DFT results

We ran r²SCAN on PdSc16W15N48 (space group P1) and found that its total magnetic moment per atom is 0.00 μ_B/atom.

We ran r²SCAN on Sc₄Ni₃Ir (space group #47) and found that its total magnetic moment per atom is 0.00 μ_B/atom.

When ScSI (space group #59) is calculated with optB86b-vdW, the total magnetic moment per atom is 0.00 μ_B/atom.

We ran GGA-PBEsol on ZrTi4N6 (space group Cmcm) and found that its total magnetic moment per atom is 0.00 μ_B/atom.